Computed values

- Ba<sub>2</sub>AlSbTe<sub>5</sub> [Pnma, No. 62]: r2SCAN+rVV10 magnetization M 0.00 Bohr magnetons per atom
- Na2PbNiO4 [C2/m]: r2SCAN+U B<sub>0</sub> 111 GPa
- CrB-type vanadium monoboride, spin-orbit: if heavy: r²SCAN electrical resistivity of a square nanowire 8 nm wide at room temperature (r2SCAN, with any SOC correction) 22.2 μΩ cm
- Ta<sub>5</sub>W<sub>4</sub>B<sub>2</sub> [Pmmn, No. 59], (001) face: r²SCAN surface energy σ 4.26 J m⁻²
- Mg<sub>3</sub>V<sub>2</sub>O<sub>9</sub>H<sub>2</sub> [P-3m1, No. 164], temperature: 300: Boltzmann equation in PET-MAD, on a structure that the potential relaxed and DFT didn't mean relative phonon linewidth at room temperature (BTE, machine-learning potential) 8.28 %
- LiScRhH<sub>6</sub> [F-43m, No. 216], spin-orbit: if heavy: r²SCAN logarithmic average phonon frequency ω<sub>log</sub> in r2SCAN, including any spin-orbit correction 45.9 meV, defect-free London length λ<sub>L</sub> calculated with r2SCAN, including the spin-orbit correction if any 78 nm, clean-limit coherence length (r2SCAN, with any SOC correction) 167 nm, relative spread of the superconducting gap over the Fermi surface (r2SCAN, with any SOC correction) 25 %, λ⟨ω²⟩ (r2SCAN, with any SOC correction) 3729 meV²
- chalcopyrite MgSiP2 [I-42d], temperature: 300: Boltzmann equation in r2SCAN+rVV10 average lattice thermal conductivity at room temperature (r2SCAN+rVV10) 25.5 W/mK, smallest principal value of the lattice thermal conductivity tensor at room temperature from the Boltzmann transport equation with r²SCAN 24.82 W/mK, lattice thermal conductivity anisotropy ratio κ<sub>max</sub>/κ<sub>min</sub> at room temperature (BTE, r2SCAN) 1.04, average frequency-normalised phonon linewidth at room temperature (Boltzmann transport, r2SCAN) 0.59 %, off-diagonal fraction κ<sub>OD</sub>/κ<sub>L</sub> at room temperature (BTE, r2SCAN) 0.97 %
- Y<sub>5</sub>N<sub>3</sub>S<sub>2</sub> [R-3m, No. 166]: r²SCAN 555 nm reflectivity contrast between light polarizations 0 points
- Cs<sub>2</sub>TlSc(BO<sub>3</sub>)<sub>2</sub> [P2<sub>1</sub>, No. 4]: r²SCAN ρ 4.60 g/cm3, ΔE vs. competing phases 23 meV/atom, E<sub>coh</sub> per atom 5.56 eV atom⁻¹
- Re6IrB3 [P63mc], (21-30) surface: r²SCAN workfunction 4.86 eV
- In<sub>4</sub>Se<sub>5</sub> [I4/m, No. 87]: r²SCAN heat of formation -0.61 eV atom⁻¹
- Sc3MoO6 [R-3]: r2SCAN+U frequency of the lowest Γ-point optical mode 140 cm^-1